Calculated properties

* TlIn2NpCl6 (C2/m, monoclinic): r²SCAN+rVV10 formation energy from the elements -1.57 eV atom⁻¹
* Ba3Fe2PtO9 (P63mc, hexagonal): r²SCAN+U per-atom electron population of the occupied Ba(5p) states 5.9, centre of gravity of the occupied Ba 5p states with respect to the top of the valence band -10.87 eV, per-atom electron population of the occupied Fe(3d) states 5.7, centre of gravity of the occupied Fe 3d states with respect to the top of the valence band -5.88 eV, per-atom electron population of the occupied Pt(5d) states 7.5, centre of gravity of the occupied Pt 5d states with respect to the top of the valence band -4.08 eV
* Li2BaNb2O7 (C2/m): hybrid DFT (HSE06) calculated E_g^dir 3.65 eV, calculated E_gap with SO coupling 3.26 eV
* La3AlS6 (Cmc21): r²SCAN+rVV10 effective mass of holes in the c direction 0.51 mₑ, m*_h,b 4.5 mₑ, hole effective mass along the a axis 5.5 mₑ